Simulation summary

[r²SCAN+D3(BJ)] AgMgCsS2 (space group Cmme) (remark: without LO-TO splitting): maximum zone-center phonon frequency (no LO-TO splitting) = 397 1/cm
[DFT-PBEsol] ZnNi4La2Ge3 (space group P-4m2): frequency of the lowest Γ-point optical mode (negative values denote imaginary frequencies) = 63.90 1/cm